Calculated properties

crystal, symmetry, system, method, result
Co2MnGa, P4/mmm, initialized in form 1 of P4/mmm, PBEsol+DMFT, largest lasting moment of a d shell in the paramagnet 3.411 μB; largest instantaneous moment of a d shell 3.602 μB
Cd2FeHgTe4, Pmm2, uniaxially strained by +2.25% along [010], r2SCAN, net magnetic moment 0.00 μB per atom